Computed values

RPBE//rev-vdW-DF2 gives Al(EtCp)(CH3)2 adsorbed on Al-terminated NiAl(100) (remark: the same calculation in rev-vdW-DF2 missed its lab check on binding energies; an adsorbate's ring lies on the surface, and has nearly left its metal) a harmonic free energy of adsorption at 10 Pa (200 °C) of 0.53 eV, a harmonic free energy of adsorption at 10 Pa (300 °C) of 0.87 eV and a harmonic free energy of adsorption at 10 Pa (400 °C) of 1.21 eV.